amorphous HfO2 with 6.7 OH/nm², reaction O-H* + Hf(NMe2)4 → O-Hf(NMe2)3* + HNMe2 (Hf(NMe2)4 = tetrakis(dimethylamido)hafnium) at a full inhibitor layer of ethanethiol (bound by EtSH + OH* → C2H5S* + H2O; 3.3 per nm²), 1.19 nm² of surface per supercell by optB88-vdW//r²SCAN+rVV10 (remark: not checked against measurements; from a constrained structure, not a true saddle; one patch of a glass that a learned potential made) => TS energy relative to separated reactants 0.04 eV, Ea from the adsorbed state 1.06 eV, ΔETS, inhibited minus uninhibited surface, each at its best site 2.06 eV
methylated amorphous SiO2 with 2.8 × 10¹⁴ Si-CH3/cm² and 1.4 × 10¹⁴ OH/cm² (SiOCH model), reaction O-H* + SiHCl3 → O-SiCl3* + H2, 10 Pa gas pressure, 1.45 nm² cell by transition-state theory on rev-vdW-DF2//r²SCAN+rVV10 (remark: this method missed its lab check on sticking probabilities; one patch of a glass that a learned potential made; the slab may have a lower form; with estimated vibrations) => log10 of the site-normalized net reaction rate in s⁻¹ at 150 °C, with competing channels neglected -13.5, log10 of the site-normalized net reaction rate in s⁻¹ at 250 °C, with competing channels neglected -11.1, log10 of the site-normalized net reaction rate in s⁻¹ at 350 °C, with competing channels neglected -9.4, log10 of the site-normalized net reaction rate in s⁻¹ at 450 °C, with competing channels neglected -8.1